Calculated properties

When the reaction cyclo[C(CC)CCC(CH)CHCH]* + O* → cyclo[C(C)CCC(CC)CHCH]* + OH* on Ru(10-15) is calculated with optB88-vdW//rev-vdW-DF2 (remark: not checked against measurements), the energy of reaction with all species adsorbed separately is 0.59 eV.
We ran rev-vdW-DF2 on the reaction MoOCl2* → MoOCl* + Cl* on Mo(110) (remark: this method puts whole depositions too far uphill) and found that its energy of reaction with all species adsorbed separately is -0.69 eV.